{"formula": "MoF5 + SH dissociation channel of the isolated MoF5(SH) molecule", "xc": "ωB97M-V//ωB97X-D3(BJ)", "remark": "not checked against measurements", "D_0 [eV]": 1.03}
{"formula": "gas-phase dissociation SiEtF2 → SiF2 + C2H5", "xc": "ωB97M-V//ωB97X-D3(BJ)", "remark": "not checked against measurements", "D_0 [eV]": 1.46}